initially bare TiN(111), ending in Ti, after replacing 1.1 N per nm² by 3 Cl each, 0.93 nm² cell by r2SCAN+rVV10 (remark: from a provisional projection; its electronic state is in doubt) -> mean ICOHP for Cl-Ti pairs where the added Cl binds to 3 Ti -2.32 eV, ICOBI_avg (Cl–Ti) for added Cl with 3 Cl–Ti bonds 0.35